In3GaN2Sb2 (C2/m, no. 12)
functional: r²SCAN+SOC
electronic density of states near the Fermi level (within about 0.2 eV): 0.193 states/eV per atom

VHfTaC3 (Imm2)
functional: PBEsol
electronic density of states near the Fermi level (within about 0.2 eV): 0.384 states/eV per atom
polycrystalline shear modulus in the Voigt-Reuss-Hill approximation: 209.2 GPa
VRH-averaged elastic modulus E: 508.0 GPa
polarization-averaged intraband plasma energy: 5.080 eV
direction-averaged ρλ: 10.57 10⁻¹⁶ Ω m²
isotropic Poisson ratio (VRH): 0.214

La5Ag (P4/mmm)
functional: vdW-DF-cx
electronic density of states near the Fermi level (within about 0.2 eV): 1.349 states/eV per atom

LaAlSi2 (P-3m1, no. 164)
functional: LDA
electronic density of states near the Fermi level (within about 0.2 eV): 0.324 states/eV per atom

ZrTi2SSe5 (P3m1, no. 156)
functional: MS-PBEl
electronic density of states near the Fermi level (within about 0.2 eV): 0.135 states/eV per atom

Pd2PtAg (P4/mmm, no. 123)
functional: N12
electronic density of states near the Fermi level (within about 0.2 eV): 1.439 states/eV per atom
Fermi velocity averaged over the Fermi surface: 2.451 10⁵ m/s
polycrystalline shear modulus in the Voigt-Reuss-Hill approximation: 54.62 GPa
VRH-averaged elastic modulus E: 148.2 GPa
c11: 283.6 GPa
c12: 92.51 GPa

TiPd5Sb (P4/mmm, no. 123)
functional: LAK
electronic density of states near the Fermi level (within about 0.2 eV): 0.435 states/eV per atom

NbAl2Mn3 (P4/mmm, no. 123), at the lattice parameters of HfAl2Mn3
functional: r²SCAN+rVV10
electronic density of states near the Fermi level (within about 0.2 eV): 0.566 states/eV per atom
spin polarization around the Fermi energy: -7.12 %
highest spin magnetic moment among all atomic sites: 3.621 Bohr magnetons

LaAuGa6 (P4/mmm, no. 123), (100) plane strained biaxially by -1%
functional: PBEsol
electronic density of states near the Fermi level (within about 0.2 eV): 0.263 states/eV per atom
energy difference ΔE with respect to the unstrained lattice: 1.508 meV per atom
mean in-plane stress σ∥ (positive = tensile): -1.333 GPa

RuO2 (P42/mnm, no. 136), +2.25% shear deformation between [100] and [001]
functional: rMS-RPBEl
electronic density of states near the Fermi level (within about 0.2 eV): 0.505 states/eV per atom
energy difference ΔE with respect to the unstrained lattice: 2.001 meV per atom
τ: 2.667 GPa

Mg3TaRh4 (R-3m, no. 166)
functional: HSE06
electronic density of states near the Fermi level (within about 0.2 eV): 0.242 states/eV per atom

IrCd2 (Fm-3m, no. 225), at the lattice parameters of IrIn2
functional: LDA
electronic density of states near the Fermi level (within about 0.2 eV): 0.413 states/eV per atom
Fermi velocity averaged over the Fermi surface: 6.203 10⁵ m/s